Simulation summary

Compound; Space group; System; Method; N LVM energy (lowest of 3 modes, fixed host) [meV]; N LVM energy (middle of 3 modes, fixed host) [meV]; Highest vibrational mode energy ħω of N (host atoms fixed) [meV]
NbC; Fm-3m; N trapped at a vacancy of Nb, N next to 5 Nb, host C displaced off the lattice sites; DFT-r2SCAN; 52; 54; 55